Computed values

TiMo2Ir (F-43m) was studied in GGA-PBEsol, where its V/N equals 14.9 Å³/atom.

Ba2AuO2Cl (R-3m) was studied in PET-MAD-S 1.6 (machine-learned potential), where its lowest zone-centre optic mode frequency (negative when imaginary) equals 39.55 1/cm, its directionally averaged lattice thermal conductivity κL at 300 K equals 2.607 W/m·K, its lattice contribution to the thermal conductivity normal to the c axis at 300 K equals 2.979 W/m·K, its lattice contribution to the c-axis thermal conductivity at 300 K equals 1.865 W/m·K and its Tr(κL)/3 at 300 K with zero isotopic mass variance equals 2.620 W/m·K.